First-principles data

Crystal & Case & Method & Remark & Apparent activation energy relative to the gas-phase reactant [eV] \\
\hline
the reaction SiH3N(CH3)2* → SiH2N(CH3)2* + H* on Ni/Si-terminated NiSi(111) precovered with 1.9 Me-amd per nm² & 1.54 nm² cell, Me-amd: N,N'-dimethylacetamidinate & RPBE//rev-vdW-DF2 & the layer rearranges into a higher form than its reference, and a lower one may exist; the search may have missed a lower arrangement of the layer & 0.75 \\
reaction Al(EtCp)Cl2* → AlCl2* + (EtCp)* on Al/Ru-terminated RuAl(110) & - & RPBE//rev-vdW-DF2 & - & -0.86 \\
the reaction Si3H8* → SiH3SiH2* + SiH3* on Si-terminated NbSi2(10-12) precovered with 6.5 Br per nm² & 1.53 nm² cell & RPBE//rev-vdW-DF2 & the surface itself rearranges; the layer rearranges into a higher form than its reference, and a lower one may exist; only an estimate, as no saddle converged & 3.80 \\
the reaction Al(CH3)3* → Al(CH3)2* + CH3* on Rh(211) precovered with 1.7 hfac per nm² & 1.78 nm² cell, hfac: hexafluoroacetylacetonate & rev-vdW-DF2 & this method missed its lab check on clean surfaces' barriers; the layer has a lower arrangement that the search missed; the layer rearranges into a higher form than its reference, and a lower one may exist; the search may have missed a lower arrangement of the layer & -1.79 \\